amorphous La44Ta33Hf17Al6 oxide; r²SCAN with HSE06's shift (remark: a learned potential made the glass); calculated optical band gap (Tauc): 5.19 eV; refractive index at a wavelength of 633 nm: 2.050